Simulation summary

diffusion of N along the Σ3 (111) symmetric tilt grain boundary with a [1-10] tilt axis in bcc Ta | DFT (PBEsol) (remark: the same calculation in r2SCAN missed its lab check) | segregation energy from its most stable site in bulk Ta (negative if bound): -0.68 eV